{"formula": "Ni", "sg": "#225", "case": "Ag solute atom at the (111) surface, unreconstructed, with the A step (close-packed, with a square microfacet), on the vicinal (557) surface with terraces 12.0 Å wide, one Ag per 7.3 Å of step, with Ag as an adatom on the terrace, in an fcc hollow", "xc": "RPBE on rescaled PBEsol geometries", "local magnetic moment on Ag [μB]": 0.0}